Simulation summary

When the point defect N_S (site 1 of 5) in Hf2Sn2Se3S5 [P1] (sublattice concentration 1/10) is calculated with PBE+D3(BJ) (remark: doubtful), the total magnetic moment per cell is 0.239 Bohr magnetons and the largest local spin magnetic moment μ_spin is 0.057 Bohr magnetons.